Task: estimate the DFT (r2SCAN) result for Hf₀.₇₅Zr₀.₂₅O₂ (polar orthorhombic Pca2₁) doped with Ga on 12.5% of the cation sublattice and charge-balanced by vacancies on 3.12% of O sites (unstressed, disorder represented by a single Hf₂₁Zr₇Ga₄O₆₂ quasirandom cell) (remark: not checked against measurements).
Answer: a 5.264 Å, b-axis lattice parameter 5.019 Å and c-axis lattice constant 5.066 Å

Q: What does DFT-PBEsol give for wurtzite-phase AlN in which 25% of the cations are replaced by magnesium and 25% by hafnium, with the substituents filling entire cation columns along the polar axis (supercell of Al₂₄Mg₁₂Hf₁₂N₄₈, σij = 0 for all components) (remark: not checked against measurements)?
A: The a is 3.333 Å and the c-axis lattice constant is 4.934 Å.

Task: estimate the DFT (LDA) result for rocksalt-structured GaN with 8.33% of its cation sites taken by Li and 16.7% by Ti (unstressed, disorder represented by a single Ga₃₆Ti₈Li₄N₄₈ quasirandom cell) (remark: not checked against measurements).
Answer: a 4.191 Å

Q: What does DFT (r2SCAN) give for sphalerite-type GaN with Mg and Mo occupying 6.25% and 2.08% of the cation sublattice, respectively (unstressed, disorder represented by a single Ga₄₄Mg₃MoN₄₈ quasirandom cell) (remark: not checked against measurements)?
A: The a is 4.518 Å.

Task: estimate the DFT-PBEsol result for rutile TiO₂ with 2 Al_Ti and 1 V_O per 8-f.u. cell (min-energy config. found, (101) film, 50% of full strain to MoO₂ lattice, SG P1, ideal rutile axes) (remark: not checked against measurements; the film keeps a shear from its dopants' order).
Answer: lattice constant a 4.577 Å, unit cell parameter b 4.698 Å and c lattice parameter 2.927 Å

Task: estimate the r²SCAN+rVV10 result for perovskite CaTiO3 with 1 In for Ti and 1 F for O in 8 formula units (lowest arrangement found, stress-free, space group P1, pseudocubic axes a ≤ b ≤ c) (remark: not checked against measurements).
Answer: lattice constant a 3.825 Å, unit cell parameter b 3.838 Å, c lattice parameter 3.863 Å, volume per formula unit 56.68 Å^3, mean interoctahedral B–X–B bond angle 151.8 ° and max. cell-angle deviation from 90° 1.3 °

Q: What does DFT-PBEsol give for layered hexagonal (held flat) Al₀.₇₅Sc₀.₂₅N with O on 6.25% of anion sites and compensating vacancies on 2.08% of cation sites (wz (0001) in-plane lattice, ε∥ = 0%, 1 SQS, Al₃₅Sc₁₂N₄₅O₃) (remark: not checked against measurements)?
A: The a is 3.228 Å and the c-axis lattice constant is 4.447 Å.

Task: estimate the DFT (r2SCAN) result for ZnS (wurtzite), Ca content 25% of cation sites (unstressed, disorder represented by a single Zn₃₆Ca₁₂S₄₈ quasirandom cell) (remark: not checked against measurements).
Answer: a 3.989 Å and c-axis lattice constant 6.309 Å

Q: What does DFT-PBEsol give for equiatomic iron-cobalt (CoFe) (Pm3̄m)?
A: The lattice constant a is 2.802 Å.
As measured, it has a = 2.86 Å (wairauite).

Q: What does DFT (r2SCAN) give for cubic (zinc blende) Al₀.₇₅Sc₀.₂₅N with 4.17% cation substitution by Ca and 4.17% anion substitution by O (unstressed, disorder represented by a single Al₃₄Sc₁₂Ca₂N₄₆O₂ quasirandom cell) (remark: not checked against measurements)?
A: The a is 4.526 Å.

Q: What does r²SCAN+rVV10 give for perovskite-phase BaTiO₃ with 1 aluminum substituted for titanium and 1 hydrogen interstitial for every 8 formula units (zero-stress geometry in P1, lowest-energy atomic arrangement found, axes chosen so that apc ≤ bpc ≤ cpc) (remark: not checked against measurements)?
A: The lattice constant a is 3.950 Å, the unit cell parameter b is 4.023 Å, the c lattice parameter is 4.028 Å, the volume per formula unit is 64.01 Å^3, the mean interoctahedral B–X–B bond angle is 173.4 ° and the max. cell-angle deviation from 90° is 0.2 °.

Task: estimate the DFT (LDA) result for rocksalt-structured GaN with 16.7% of its cation sites taken by Be and 16.7% by Ti (unstressed, disorder represented by a single Ga₃₂Be₈Ti₈N₄₈ quasirandom cell) (remark: not checked against measurements).
Answer: a 4.169 Å